trigonal Ti₂CN₄ [P-3m1] by r2SCAN meta-GGA -> computed band gap Eg 1.13 eV
SrRhSn [P4/nmm], +3% uniaxial strain along [110] by r2SCAN+rVV10 -> electronic density of states near the Fermi level (within about 0.2 eV) 0.804 states/eV per atom, strain energy per atom 4.151 meV/atom, longitudinal stress in uniaxial tension (+) or compression (−) 1.431 GPa